Computed values

[r²SCAN+rVV10] Sn2S3 (R-3m): mass density = 4.80 g/cc, energy relative to competing phases = 75 meV/atom, E_coh = 3.68 eV atom⁻¹, DOS at the Fermi level = 0.23 per eV per atom [lab value: Sn2S3 (ottemannite, Pnma): density 4.806 g/cm³ (calculated from X-ray cell)]
[isotropic Eliashberg theory in r²SCAN] Nb2Ge (I4/mcm): superconducting transition temperature from isotropic Eliashberg theory = 5.3 K [lab value: Nb2Ge (phase not stated): superconducting temperature 1.9 K]